[transition-state theory on rev-vdW-DF2//r2SCAN+rVV10] amorphous HfO2 with 6.7 OH per nm², acetic acid adsorbed, 1.19 nm² cell (remark: not checked against measurements; one patch of a glass that a learned potential made): molecular desorption activation energy from the local Arrhenius slope at 250 °C = 1.07 eV, base-10 logarithm of the rate constant for desorption of the intact molecule in s⁻¹ at 150 °C = 4.8, base-10 logarithm of the rate constant for desorption of the intact molecule in s⁻¹ at 250 °C = 7.2, base-10 logarithm of the rate constant for desorption of the intact molecule in s⁻¹ at 350 °C = 8.9, base-10 logarithm of the rate constant for desorption of the intact molecule in s⁻¹ at 450 °C = 10.0
[r2SCAN] amorphous In-Ga-Zn oxide (In:Ga:Zn = 1:3:6), Ga atom (bonded to 4 O; 3.42 Å from the defect) at an O vacancy (charge 0; the missing O was bonded to 2 Ga and 1 Zn; nearest metals Ga at 1.3 Å, Ga at 1.7 Å, Zn at 2.3 Å, Ga at 3.1 Å and Zn at 3.1 Å) (remark: such values missed their lab check; a learned potential made the glass): gallium-71 quadrupolar coupling C_Q = -11.7 MHz, EFG tensor asymmetry = 0.86
[LAK on r2SCAN geometries] amorphous mixed oxide of indium, gallium and zinc in the atomic proportions 1:3:2, Zn atom (bonded to 3 O and 1 H; to 4 O without the defect; 1.71 Å from the defect) at an O vacancy holding two H (charge 0; as two H on metals; the missing O was bonded to 2 Ga and 1 Zn; nearest metals Ga at 1.7 Å, Zn at 2.0 Å, Ga at 2.0 Å, Ga at 3.1 Å and In at 3.4 Å) (remark: such values missed their lab check; a learned potential made the glass): ⁶⁷Zn NQCC (C_Q) = 20.8 MHz
[LAK on r2SCAN geometries] amorphous mixed oxide of indium, gallium and zinc in the atomic proportions 5:1:6, In atom (neighbours O at 2.11, 2.13, 2.14, 2.14 and 2.33 Å; nearest metal Zn at 3.02 Å; 5.2 Å from the defect) at an O vacancy (charge +1; the missing O was bonded to 2 In and 1 Ga; nearest metals Ga at 1.6 Å, In at 2.0 Å, Zn at 3.2 Å, Zn at 3.3 Å and In at 3.3 Å) (remark: not checked against measurements; a learned potential made the glass; the isotropic part lacks core polarization; this form is never the stable one in HSE06): isotropic ¹¹⁵In HFCC = 17.6 MHz, ¹¹⁵In hyperfine coupling tensor principal component (smallest in magnitude) = 15.0 MHz, principal hyperfine parameter A_ii of ¹¹⁵In (second largest in magnitude) = 15.4 MHz, largest-magnitude eigenvalue of the In-115 hyperfine matrix = 22.4 MHz